Boltzmann equation in PET-MAD, on a structure that the potential relaxed and DFT didn't run on Zr₁₀Co₅Ir₄CuSn₂Bi₈ (space group P4̄), temperature: 300 finished: mean lattice thermal conductivity at 300 K by the Boltzmann equation in a learned potential = 6.19 W/(m K), lattice thermal conductivity in its best direction at 300 K by the Boltzmann equation in a learned potential = 6.19 W/(m K), lattice thermal conductivity in its worst direction at 300 K by the Boltzmann equation in a learned potential = 6.18 W/(m K), ratio of the best direction's lattice thermal conductivity to the worst's at 300 K by the Boltzmann equation in a learned potential = 1.00, mean lattice thermal conductivity with one isotope of each element at 300 K by the Boltzmann equation in a learned potential = 6.22 W/(m K), mean width of the phonons, as a share of their frequency, at 300 K by the Boltzmann equation in a learned potential = 0.67 %
Boltzmann equation in PET-MAD, on a structure that the potential relaxed and DFT didn't run on Ca2PtO4 (space group Pbam), temperature: 300 finished: mean lattice thermal conductivity at 300 K by the Boltzmann equation in a learned potential = 15.99 W/(m K), lattice thermal conductivity in its best direction at 300 K by the Boltzmann equation in a learned potential = 29.16 W/(m K), lattice thermal conductivity in its worst direction at 300 K by the Boltzmann equation in a learned potential = 7.77 W/(m K), ratio of the best direction's lattice thermal conductivity to the worst's at 300 K by the Boltzmann equation in a learned potential = 3.75, mean lattice thermal conductivity with one isotope of each element at 300 K by the Boltzmann equation in a learned potential = 16.16 W/(m K), mean width of the phonons, as a share of their frequency, at 300 K by the Boltzmann equation in a learned potential = 1.22 %
Boltzmann equation in PET-MAD, on a structure that the potential relaxed and DFT didn't run on CsCuMg₂Te₃ (space group P4₂/mmc), temperature: 300 finished: mean lattice thermal conductivity at 300 K by the Boltzmann equation in a learned potential = 0.85 W/(m K), lattice thermal conductivity in its best direction at 300 K by the Boltzmann equation in a learned potential = 0.91 W/(m K), lattice thermal conductivity in its worst direction at 300 K by the Boltzmann equation in a learned potential = 0.81 W/(m K), ratio of the best direction's lattice thermal conductivity to the worst's at 300 K by the Boltzmann equation in a learned potential = 1.13, mean lattice thermal conductivity with one isotope of each element at 300 K by the Boltzmann equation in a learned potential = 0.87 W/(m K), mean width of the phonons, as a share of their frequency, at 300 K by the Boltzmann equation in a learned potential = 4.80 %
Boltzmann equation in PET-OMat, on a structure that the potential relaxed and DFT didn't run on FeTaO₄ (space group I4₁md), temperature: 300 finished: mean lattice thermal conductivity at 300 K by the Boltzmann equation in a learned potential = 7.29 W/(m K), lattice thermal conductivity in its best direction at 300 K by the Boltzmann equation in a learned potential = 9.02 W/(m K), lattice thermal conductivity in its worst direction at 300 K by the Boltzmann equation in a learned potential = 6.43 W/(m K), ratio of the best direction's lattice thermal conductivity to the worst's at 300 K by the Boltzmann equation in a learned potential = 1.40, mean lattice thermal conductivity with one isotope of each element at 300 K by the Boltzmann equation in a learned potential = 7.30 W/(m K), mean width of the phonons, as a share of their frequency, at 300 K by the Boltzmann equation in a learned potential = 2.58 %
Boltzmann equation in PET-MAD, on a structure that the potential relaxed and DFT didn't run on CuGeF₆ (space group P1̄), temperature: 300 finished: mean lattice thermal conductivity at 300 K by the Boltzmann equation in a learned potential = 4.34 W/(m K), lattice thermal conductivity in its best direction at 300 K by the Boltzmann equation in a learned potential = 6.03 W/(m K), lattice thermal conductivity in its worst direction at 300 K by the Boltzmann equation in a learned potential = 2.13 W/(m K), ratio of the best direction's lattice thermal conductivity to the worst's at 300 K by the Boltzmann equation in a learned potential = 2.84, mean lattice thermal conductivity with one isotope of each element at 300 K by the Boltzmann equation in a learned potential = 4.36 W/(m K), mean width of the phonons, as a share of their frequency, at 300 K by the Boltzmann equation in a learned potential = 2.98 %
Boltzmann equation in PET-MAD, on a structure that the potential relaxed and DFT didn't run on Ag₂PtO₃ (space group Cm), temperature: 300 finished: mean lattice thermal conductivity at 300 K by the Boltzmann equation in a learned potential = 2.09 W/(m K), lattice thermal conductivity in its best direction at 300 K by the Boltzmann equation in a learned potential = 2.57 W/(m K), lattice thermal conductivity in its worst direction at 300 K by the Boltzmann equation in a learned potential = 1.72 W/(m K), ratio of the best direction's lattice thermal conductivity to the worst's at 300 K by the Boltzmann equation in a learned potential = 1.49, mean lattice thermal conductivity with one isotope of each element at 300 K by the Boltzmann equation in a learned potential = 2.10 W/(m K), mean width of the phonons, as a share of their frequency, at 300 K by the Boltzmann equation in a learned potential = 2.68 %
Boltzmann equation in PET-MAD, on a structure that the potential relaxed and DFT didn't run on YScCSe (space group R3m), temperature: 300 finished: mean lattice thermal conductivity at 300 K by the Boltzmann equation in a learned potential = 7.49 W/(m K), lattice thermal conductivity in its best direction at 300 K by the Boltzmann equation in a learned potential = 8.22 W/(m K), lattice thermal conductivity in its worst direction at 300 K by the Boltzmann equation in a learned potential = 7.13 W/(m K), ratio of the best direction's lattice thermal conductivity to the worst's at 300 K by the Boltzmann equation in a learned potential = 1.15, mean lattice thermal conductivity with one isotope of each element at 300 K by the Boltzmann equation in a learned potential = 7.70 W/(m K), mean width of the phonons, as a share of their frequency, at 300 K by the Boltzmann equation in a learned potential = 1.75 %
Boltzmann equation in PET-MAD, on a structure that the potential relaxed and DFT didn't run on BaCd₂Sb₂ (space group P3̄m1), temperature: 300 finished: mean lattice thermal conductivity at 300 K by the Boltzmann equation in a learned potential = 2.24 W/(m K), lattice thermal conductivity in its best direction at 300 K by the Boltzmann equation in a learned potential = 2.55 W/(m K), lattice thermal conductivity in its worst direction at 300 K by the Boltzmann equation in a learned potential = 1.61 W/(m K), ratio of the best direction's lattice thermal conductivity to the worst's at 300 K by the Boltzmann equation in a learned potential = 1.59, mean lattice thermal conductivity with one isotope of each element at 300 K by the Boltzmann equation in a learned potential = 2.25 W/(m K), mean width of the phonons, as a share of their frequency, at 300 K by the Boltzmann equation in a learned potential = 2.89 %
Boltzmann equation in PET-OMat, on a structure that the potential relaxed and DFT didn't run on Ag₂BiNi₂V₂AsO₁₂ (space group I4₁/acd), temperature: 300 finished: mean lattice thermal conductivity at 300 K by the Boltzmann equation in a learned potential = 1.01 W/(m K), lattice thermal conductivity in its best direction at 300 K by the Boltzmann equation in a learned potential = 1.05 W/(m K), lattice thermal conductivity in its worst direction at 300 K by the Boltzmann equation in a learned potential = 0.93 W/(m K), ratio of the best direction's lattice thermal conductivity to the worst's at 300 K by the Boltzmann equation in a learned potential = 1.12, mean lattice thermal conductivity with one isotope of each element at 300 K by the Boltzmann equation in a learned potential = 1.01 W/(m K), mean width of the phonons, as a share of their frequency, at 300 K by the Boltzmann equation in a learned potential = 5.20 %
Boltzmann equation in PET-OMat, on a structure that the potential relaxed and DFT didn't run on Mg₂NiO₃ (space group Immm), temperature: 300, grain: 20 finished: mean lattice thermal conductivity at 300 K by the Boltzmann equation in a learned potential = 24.71 W/(m K), lattice thermal conductivity in its best direction at 300 K by the Boltzmann equation in a learned potential = 26.56 W/(m K), lattice thermal conductivity in its worst direction at 300 K by the Boltzmann equation in a learned potential = 22.58 W/(m K), ratio of the best direction's lattice thermal conductivity to the worst's at 300 K by the Boltzmann equation in a learned potential = 1.18, mean lattice thermal conductivity with one isotope of each element at 300 K by the Boltzmann equation in a learned potential = 25.76 W/(m K), mean width of the phonons, as a share of their frequency, at 300 K by the Boltzmann equation in a learned potential = 1.22 %
Boltzmann equation in PET-MAD, on a structure that the potential relaxed and DFT didn't run on Rb3AsTe3 (space group P213), temperature: 300 finished: mean lattice thermal conductivity at 300 K by the Boltzmann equation in a learned potential = 0.19 W/(m K), lattice thermal conductivity in its best direction at 300 K by the Boltzmann equation in a learned potential = 0.19 W/(m K), lattice thermal conductivity in its worst direction at 300 K by the Boltzmann equation in a learned potential = 0.19 W/(m K), ratio of the best direction's lattice thermal conductivity to the worst's at 300 K by the Boltzmann equation in a learned potential = 1.00, mean lattice thermal conductivity with one isotope of each element at 300 K by the Boltzmann equation in a learned potential = 0.19 W/(m K), mean width of the phonons, as a share of their frequency, at 300 K by the Boltzmann equation in a learned potential = 7.07 %
Boltzmann equation in PET-MAD, on a structure that the potential relaxed and DFT didn't run on Na3BO3 (space group P21/c), temperature: 300 finished: mean lattice thermal conductivity at 300 K by the Boltzmann equation in a learned potential = 1.81 W/(m K), lattice thermal conductivity in its best direction at 300 K by the Boltzmann equation in a learned potential = 2.08 W/(m K), lattice thermal conductivity in its worst direction at 300 K by the Boltzmann equation in a learned potential = 1.67 W/(m K), ratio of the best direction's lattice thermal conductivity to the worst's at 300 K by the Boltzmann equation in a learned potential = 1.24, mean lattice thermal conductivity with one isotope of each element at 300 K by the Boltzmann equation in a learned potential = 1.82 W/(m K), mean width of the phonons, as a share of their frequency, at 300 K by the Boltzmann equation in a learned potential = 4.00 %
Boltzmann equation in PET-MAD, on a structure that the potential relaxed and DFT didn't run on Cs2ZnSnSe2S2 (space group C2/c), temperature: 300 finished: mean lattice thermal conductivity at 300 K by the Boltzmann equation in a learned potential = 0.56 W/(m K), lattice thermal conductivity in its best direction at 300 K by the Boltzmann equation in a learned potential = 0.66 W/(m K), lattice thermal conductivity in its worst direction at 300 K by the Boltzmann equation in a learned potential = 0.39 W/(m K), ratio of the best direction's lattice thermal conductivity to the worst's at 300 K by the Boltzmann equation in a learned potential = 1.70, mean lattice thermal conductivity with one isotope of each element at 300 K by the Boltzmann equation in a learned potential = 0.56 W/(m K), mean width of the phonons, as a share of their frequency, at 300 K by the Boltzmann equation in a learned potential = 4.22 %
Boltzmann equation in PET-MAD, on a structure that the potential relaxed and DFT didn't run on La2(SeO3)3 (space group Pnma), temperature: 300 finished: mean lattice thermal conductivity at 300 K by the Boltzmann equation in a learned potential = 1.01 W/(m K), lattice thermal conductivity in its best direction at 300 K by the Boltzmann equation in a learned potential = 1.42 W/(m K), lattice thermal conductivity in its worst direction at 300 K by the Boltzmann equation in a learned potential = 0.78 W/(m K), ratio of the best direction's lattice thermal conductivity to the worst's at 300 K by the Boltzmann equation in a learned potential = 1.83, mean lattice thermal conductivity with one isotope of each element at 300 K by the Boltzmann equation in a learned potential = 1.01 W/(m K), mean width of the phonons, as a share of their frequency, at 300 K by the Boltzmann equation in a learned potential = 3.86 %
Boltzmann equation in PET-MAD, on a structure that the potential relaxed and DFT didn't run on CsCu₃Hg₂SnAs₄Se₁₂ (space group C2), temperature: 300 finished: mean lattice thermal conductivity at 300 K by the Boltzmann equation in a learned potential = 0.50 W/(m K), lattice thermal conductivity in its best direction at 300 K by the Boltzmann equation in a learned potential = 0.53 W/(m K), lattice thermal conductivity in its worst direction at 300 K by the Boltzmann equation in a learned potential = 0.46 W/(m K), ratio of the best direction's lattice thermal conductivity to the worst's at 300 K by the Boltzmann equation in a learned potential = 1.15, mean lattice thermal conductivity with one isotope of each element at 300 K by the Boltzmann equation in a learned potential = 0.50 W/(m K), mean width of the phonons, as a share of their frequency, at 300 K by the Boltzmann equation in a learned potential = 3.40 %
Boltzmann equation in PET-MAD, on a structure that the potential relaxed and DFT didn't run on YZnAsO (space group R3̄m), temperature: 300 finished: mean lattice thermal conductivity at 300 K by the Boltzmann equation in a learned potential = 5.41 W/(m K), lattice thermal conductivity in its best direction at 300 K by the Boltzmann equation in a learned potential = 6.08 W/(m K), lattice thermal conductivity in its worst direction at 300 K by the Boltzmann equation in a learned potential = 4.06 W/(m K), ratio of the best direction's lattice thermal conductivity to the worst's at 300 K by the Boltzmann equation in a learned potential = 1.50, mean lattice thermal conductivity with one isotope of each element at 300 K by the Boltzmann equation in a learned potential = 5.46 W/(m K), mean width of the phonons, as a share of their frequency, at 300 K by the Boltzmann equation in a learned potential = 2.70 %